First-principles data

- monoclinic TlLaW2O8 (space group C2/m, monoclinic): r2SCAN meta-GGA mean Bader charge on thallium atoms 0.83 e, mean Bader charge on lanthanum atoms 2.31 e, mean Bader charge on tungsten atoms 3.06 e, mean Bader charge on oxygen atoms -1.16 e